Simulation summary

With PBEsol, we obtain for a neutral P vacancy (site 1 of 2) in AlGa₅P₂As₄ in #25 (24-atom cell, μ_i = μ_i(pure element)) a formation enthalpy of 2.85 eV. Calculations on Mg5RhCu4 in P4/mmm with HSE06 yield a N(E) within ~0.4 eV of E_F of 0.252 states/eV per atom.